Computed values

With PBEsol, we obtain for the (100) surface of Na5HCl4 (space group I4/mmm) (7.8 Å film) a surface energy σ of 0.33 J/m^2.

With r²SCAN+rVV10, we obtain for the (101̄0) Mo₃CsS₃ surface (space group P6₃/m) (8.0-Å-thick slab) a theoretical bandgap energy of 0.00 eV.